formula & system & theory & shortest Mo–As bond length, q = +1 [angstrom] & off-center distance of the Mo dopant, charge state +1 [angstrom] & shortest Mo–As bond length, q = 0 [angstrom] & off-center distance of the Mo dopant, charge state 0 [angstrom] & shortest Mo–As bond length, q = -1 [angstrom] & off-center distance of the Mo dopant, charge state -1 [angstrom] \\
\hline
luzonite-type Ga$_{0.75}$Al$_{0.25}$As & substitutional Mo impurity at the Ga site, ordered alloy & DD-RSH-CAM & 2.46 & 0.02 & 2.49 & 0.15 & 2.53 & 0.08 \\